Within HSE06 hybrid DFT, trigonal O9V2Zn4 in #165 is found to have a calculated E_gap of 2.84 eV.

monoclinic AgCl6CsSc in #5 was studied in r²SCAN+rVV10, where its atomic volume equals 32.1 A^3/atom.

monoclinic Br6MgV2 in #12 was studied in r²SCAN+U+rVV10, where its average QTAIM atomic volume of Mg equals 5.8 Å^3, its average QTAIM atomic volume of V equals 12.1 Å^3 and its average QTAIM atomic volume of Br equals 33.8 Å^3.

monoclinic C10H12Se4 in #14 was studied in r²SCAN+rVV10, where its formation enthalpy equals 0.18 eV per atom.

Within r²SCAN+U, cubic Ag3Mn4O12Sr in #204 is found to have a volume-normalised absorption cross-section of a small spherical particle in water over 400–700 nm of 14 μm²/μm³ and a volume-normalised absorption cross-section of a small spherical particle in water over 700–1350 nm of 15 μm²/μm³.

tetragonal Ca2Pd5SbZn2 in #127 was studied in r2SCAN meta-GGA, where its calculated E_gap equals 0.00 eV.

triclinic AuBiGd2O6 in #2 was studied in r2SCAN meta-GGA, where its Vzz(Gd) equals -6.95 ×10²¹ V/m², its asymmetry parameter of the electric field gradient at Gd equals 0.47, its size of the Gd NMR quadrupolar coupling CQ equals 213 MHz, its maximum gadolinium nuclear quadrupole resonance (NQR) frequency equals 111 MHz, its Vzz(Bi) equals 22.6 ×10²¹ V/m² and its asymmetry parameter of the electric field gradient at Bi equals 0.23.

Within r²SCAN+rVV10, orthorhombic Br5GeNaRb2 in #36 is found to have a Rb 4p orbital occupancy per atom of 6.0, a Rb 4p-band center vs. VBM (occupied states) of -10.17 eV, a Ge 4s orbital occupancy per atom of 1.9, a Ge 4s-band center vs. VBM (occupied states) of -6.60 eV, a Ge 4p orbital occupancy per atom of 1.6 and a Br 4p orbital occupancy per atom of 5.6.

monoclinic I4Na2RbTl in #10 was studied in r²SCAN+rVV10, where its conduction-band effective mass equals 0.61 m_e.

monoclinic AgBiGe2S6 in #15 was studied in r²SCAN shifted to the HSE06 gap, where its calculated absorption threshold measured from the band-gap energy equals 0.25 eV, its optical absorption edge at 10 μm⁻¹ (direct transitions only) equals 2.55 eV, its direct absorption coefficient at 589 nm equals 0.42 per μm and its photovoltaic efficiency limit of a 0.5 μm film from direct optical transitions equals 17.7 %.

MnRu3Ir12 in P4/mmm was studied in r2SCAN meta-GGA, where its D(EF) with spin-orbit interaction equals 0.85 per eV per atom and its cohesive energy per atom with spin-orbit coupling (SOC) equals 6.24 eV per atom.

Within r2SCAN meta-GGA, orthorhombic Ag2O4Ru in #62 is found to have a formation enthalpy of -0.62 eV per atom.